Calculated properties

KRbGe$_{2}$H$_{6}$ [Pm]; LAK; excess enthalpy over a mechanical mixture of P21/m KGeH$_{3}$ and P21/m RbGeH$_{3}$: 2.246 meV atom⁻¹